Calculated properties

C2H2 adsorbed on Al-terminated D023-ZrAl3(110)
functional: detailed balance with unit sticking on rev-vdW-DF2
remark: this method missed its lab check on binding energies
log₁₀ of the desorption rate coefficient in s⁻¹ at 200 °C: -9.3
log₁₀ of the desorption rate coefficient in s⁻¹ at 300 °C: -4.7
log₁₀ of the desorption rate coefficient in s⁻¹ at 400 °C: -1.4

Rh(acac)3 adsorbed on Al/Rh-terminated RhAl(110), acac: acetylacetonate
functional: detailed balance with unit sticking on r2SCAN+rVV10//rev-vdW-DF2
remark: the same calculation in rev-vdW-DF2 missed its lab check on binding energies
log₁₀ of the desorption rate coefficient in s⁻¹ at 200 °C: 0.5
log₁₀ of the desorption rate coefficient in s⁻¹ at 300 °C: 4.4
log₁₀ of the desorption rate coefficient in s⁻¹ at 400 °C: 7.1

cyclo[CH(SiI₃)CHCHCHCH]/tetragonal MoSi₂(110), Mo/Si termination
functional: detailed balance with unit sticking on optB88-vdW//rev-vdW-DF2
remark: the same calculation in rev-vdW-DF2 missed its lab check on binding energies; some starts fell apart, so it may be short-lived
log₁₀ of the desorption rate coefficient in s⁻¹ at 200 °C: -13.2
log₁₀ of the desorption rate coefficient in s⁻¹ at 300 °C: -7.7
log₁₀ of the desorption rate coefficient in s⁻¹ at 400 °C: -3.9

CH₃NH₂ on Al/Cu-terminated θ-CuAl₂(101)
functional: detailed balance with unit sticking on optB88-vdW//rev-vdW-DF2
remark: the same calculation in rev-vdW-DF2 missed its lab check on binding energies
log₁₀ of the desorption rate coefficient in s⁻¹ at 200 °C: 5.9
log₁₀ of the desorption rate coefficient in s⁻¹ at 300 °C: 7.7
log₁₀ of the desorption rate coefficient in s⁻¹ at 400 °C: 8.9

CoF₂ on Co/Si-terminated CoSi₂(110)
functional: detailed balance with unit sticking on rev-vdW-DF2
remark: this method missed its lab check on binding energies; some starts fell apart, so it may be short-lived
log₁₀ of the desorption rate coefficient in s⁻¹ at 200 °C: -10.7
log₁₀ of the desorption rate coefficient in s⁻¹ at 300 °C: -5.8
log₁₀ of the desorption rate coefficient in s⁻¹ at 400 °C: -2.5

c-[CH₂CH₂CH₂CH₂CH₂] adsorbed on Ni₂Al₃(101̄1) with Al termination
functional: detailed balance with unit sticking on r2SCAN+rVV10//rev-vdW-DF2
remark: the same calculation in rev-vdW-DF2 missed its lab check on binding energies
log₁₀ of the desorption rate coefficient in s⁻¹ at 200 °C: 11.5
log₁₀ of the desorption rate coefficient in s⁻¹ at 300 °C: 12.1
log₁₀ of the desorption rate coefficient in s⁻¹ at 400 °C: 12.5

adsorbed SiH₂(CH₃)₂ on W(110)
functional: detailed balance with unit sticking on r2SCAN+rVV10//rev-vdW-DF2
remark: the same calculation in rev-vdW-DF2 missed its lab check on binding energies
log₁₀ of the desorption rate coefficient in s⁻¹ at 200 °C: -12.1
log₁₀ of the desorption rate coefficient in s⁻¹ at 300 °C: -7.0
log₁₀ of the desorption rate coefficient in s⁻¹ at 400 °C: -3.5

AlH2(iPr-amd) adsorbed on Al/Ni-terminated NiAl(110), iPr-amd: N,N'-diisopropylacetamidinate
functional: detailed balance with unit sticking on r2SCAN+rVV10//rev-vdW-DF2
remark: the same calculation in rev-vdW-DF2 missed its lab check on binding energies
log₁₀ of the desorption rate coefficient in s⁻¹ at 400 °C: -2.1